First-principles data

Pt4PdCu4 [I4/mmm] by r2SCAN+D3(BJ)-ATM+SOC -> N(E) within ~0.4 eV of E_F 0.695 states/eV per atom